{"formula": "GaIn₂N₃", "sg": "Amm2", "xc": "PET-MAD-S 1.6 (machine-learned potential)", "remark": "without LO-TO splitting", "highest phonon wavenumber at q = 0 (without LO–TO splitting) [1/cm]": 695}
{"formula": "Ba₄SnBr₁₀", "sg": "I4/m", "xc": "PET-MAD-S 1.6 (machine-learned potential)", "remark": "without LO-TO splitting", "highest phonon wavenumber at q = 0 (without LO–TO splitting) [1/cm]": 126}
{"formula": "ordered Sn₃.₅Ge₂.₅C", "sg": "Cm", "xc": "PET-MAD-S 1.6 (machine-learned potential)", "remark": "without LO-TO splitting", "highest phonon wavenumber at q = 0 (without LO–TO splitting) [1/cm]": 607}
{"formula": "InGaAl₅P₇", "sg": "R3m", "xc": "PET-OMat-S (machine-learned potential)", "remark": "without LO-TO splitting", "highest phonon wavenumber at q = 0 (without LO–TO splitting) [1/cm]": 462}
{"formula": "InAl2B2Sb4P", "sg": "Imm2", "xc": "MACE-MPA-0 (machine-learned potential)", "remark": "without LO-TO splitting", "highest phonon wavenumber at q = 0 (without LO–TO splitting) [1/cm]": 440}
{"formula": "CaTiAs₂O₈", "sg": "C2/m", "xc": "MACE-MPA-0 (machine-learned potential)", "remark": "without LO-TO splitting", "highest phonon wavenumber at q = 0 (without LO–TO splitting) [1/cm]": 892}
{"formula": "V₅MnOs₄", "sg": "P4/mmm", "xc": "MACE-MPA-0 (machine-learned potential)", "remark": "without LO-TO splitting", "highest phonon wavenumber at q = 0 (without LO–TO splitting) [1/cm]": 293}
{"formula": "RuCo3Ni2", "sg": "Amm2", "xc": "PET-OMat-S (machine-learned potential)", "remark": "without LO-TO splitting", "highest phonon wavenumber at q = 0 (without LO–TO splitting) [1/cm]": 274}
{"formula": "Y₂Mn₂Ga₂Ge", "sg": "C2/m", "xc": "PBEsol", "remark": "without LO-TO splitting", "highest phonon wavenumber at q = 0 (without LO–TO splitting) [1/cm]": 336}
{"formula": "Ti₄IrNi₃", "sg": "R-3m", "xc": "PBEsol", "remark": "without LO-TO splitting", "highest phonon wavenumber at q = 0 (without LO–TO splitting) [1/cm]": 271}
{"formula": "Ca₃Ag₂Al", "sg": "P4/mmm", "xc": "HISS", "remark": "without LO-TO splitting", "highest phonon wavenumber at q = 0 (without LO–TO splitting) [1/cm]": 215}
{"formula": "LiC₂N₃", "sg": "Cmcm", "xc": "PET-MAD-S 1.6+D3(BJ) (machine-learned potential)", "remark": "without LO-TO splitting", "highest phonon wavenumber at q = 0 (without LO–TO splitting) [1/cm]": 2375}